r2SCAN-L run on LiScTe2 (R-3m) finished: cell volume per atom = 25.9 Å³ per atom
r2SCAN run on In2GaAlAs2P2 (Cm) finished: cell volume per atom = 24.2 Å³ per atom